First-principles data

Within MACE-MPA-0 (machine-learned potential), Sr2LuNbO6 (Amm2) is found to have a formation energy of -3.2 eV per atom.